When adsorption structure of H₂O on bare, non-hydroxylated m-HfO₂(1̄11) (coverage 0.76 per nm², reacted: split into OH (on Hf) and H (on O), 1 O-H bond opened) is calculated with HSE06-D3//r2SCAN+rVV10 (remark: other products may be lower), the adsorption energy of the reacted state relative to the gas-phase molecule (negative if exothermic) is -1.59 eV.
We ran rev-vdW-DF2//r2SCAN+rVV10 on atomic Cl adsorbed on α-cristobalite SiO2(101) with 2.4 OSiMe3 and 2.4 OH per nm² (coverage 0.61 per nm², reacted: on 1 Si, CH3 came loose from the slab, and in the surface 1 Si-C bond opened) (remark: not checked against measurements; one of several forms of this termination; other products may be lower) and found that its adsorption energy of the reacted state relative to the gas-phase molecule (negative if exothermic) is -1.27 eV.
When H2O2 adsorbed on Si(100)-(2×1), with one F on each dimer atom (coverage 0.85 per nm², reacted: split into 2 × OH (on Si), 1 O-O bond opened) is calculated with r2SCAN+rVV10 (remark: not checked against measurements; other products may be lower), the adsorption energy of the reacted state relative to the gas-phase molecule (negative if exothermic) is -6.05 eV.
When MgCp2 adsorbed on Ge(100)-(2×1), with one Cl on each dimer atom (coverage 0.78 per nm², reacted: MgC10H10Cl (with Cl from the surface, on Cl and Ge), 4 Mg-C bonds opened) is calculated with ωB97M-V//r2SCAN+rVV10 (remark: not checked against measurements; other products may be lower), the adsorption energy of the reacted state relative to the gas-phase molecule (negative if exothermic) is -1.25 eV.
We ran RPBE-D3//r2SCAN+rVV10 on AlMe adsorbed on hydroxylated α-Al2O3(0001), with 15.3 bridging OH per nm² (coverage 0.73 per nm², reacted: AlCH4 (with H from the surface, on O)) (remark: not checked against measurements; other products may be lower) and found that its adsorption energy of the reacted state relative to the gas-phase molecule (negative if exothermic) is -3.41 eV.
When Si₂Cl₆ on clean β-Ga₂O₃(010) (coverage 0.73 per nm², reacted: split into Si2Cl4 (on O) and 2 × Cl (on Ga), 2 Si-Cl bonds opened) is calculated with HSE06-D3//r2SCAN+rVV10 (remark: not checked against measurements; the surface is metastable, as it has a lower form; other products may be lower), the adsorption energy of the reacted state relative to the gas-phase molecule (negative if exothermic) is -5.65 eV.
We ran vdW-DF2 on NF3 adsorbed on Mo(110), with half a layer of O in threefold hollows (2×1) (coverage 0.89 per nm², reacted: split into N (on Mo) and 3 × F (on Mo), 3 F-N bonds opened) (remark: not checked against measurements; other products may be lower) and found that its adsorption energy of the reacted state relative to the gas-phase molecule (negative if exothermic) is -10.05 eV.